Task: estimate the GGA-PBE result for B3NP2 [Imm2] (+3% biaxial strain in the (100) plane, other dimensions held).
Answer: calculated band-gap energy 0.6 eV